| formula | symmetry | method | theoretical electronic band gap [eV] |
|---|---|---|---|
| tetragonal MgCd6ZnS8 | #111 | GW (G0W0@r²SCAN) | 2.6 |
| monoclinic Ba2SiSe2S2 | #11 | GW (G0W0@HSE06) | 4.1 |